DFT results

DD-r2SCAN predicts that the fluorine–lithium complex (FO–LiZn) in InGaZnO4 (IGZO) in P2/m (ordered cation arrangement, at the O site with 3 In and 1 Zn nearest neighbours, mean distance 2.12 Å, net magnetization 1 μB in charge state +1 and 0 μB in charge state 0, metastable structure in charge state +1) (remark: from an extrapolated curve; such barriers missed their lab check, and real ones can be far lower) has a Marcus capture barrier (electron capture at charge +1) of 0.88 eV, a classical capture barrier from the configuration-coordinate curves (hole capture at charge 0) of 0.01 eV and a Marcus capture barrier (hole capture at charge 0) of 0.03 eV.
transition-state theory on rev-vdW-DF2//r2SCAN+rVV10 gives the reaction O-H* + ZnEt2 → O-ZnEt* + C2H6 (first ligand exchange) on hydroxylated monoclinic HfO2(-111) with 2.3 terminal OH, 2.3 bridging OH and 2.3 H2O per nm² (lateral cell area of 1.31 nm²) (remark: r2SCAN+rVV10 missed its lab check on barriers; other bonds change too) a log10 of the rate constant of crossing the barrier in s⁻¹ (from the adsorbed state, 100 °C) of 7.8, a log10 of the rate constant of crossing the barrier in s⁻¹ (from the adsorbed state, 200 °C) of 9.0, a log10 of the rate constant of crossing the barrier in s⁻¹ (from the adsorbed state, 300 °C) of 9.9 and a log10 of the rate constant of crossing the barrier in s⁻¹ (from the adsorbed state, 400 °C) of 10.4.
hybrid DFT (HSE06) predicts that F interstitial near the amorphous Al2O3/amorphous InGaZn4O7 interface (distance to interface 1 = 5.3 Å, in a-Al2O3, CN(Al) = 2 at q = +1, CN(Al) = 1 at q = -1) (remark: one site in one model) has a net spin moment (charge state +1) of 0.00 μB, a length of the F atom's shortest bond, to Al (charge state +1) of 1.813 Å and an intrinsic atomic orbital (IAO) charge of the F atom (charge state +1) of -0.48 e.
LC-ωPBE gives a near-interface Si dangling bond with three Si back-bonds at HfSiO4/Si(001) (0.6 Å into the Si from interface 1, the upper (001) face of Si against HfSiO4, total charge 0, reaction: Si• + H2S → Si-SH + H) (remark: one path at one site in one model; a route with other bond changes is lower; the released atom ends up bonded, not free; an end point may not be fully relaxed; more than one step, with one saddle converged; not checked against measurements) a reverse barrier of 0.43 eV.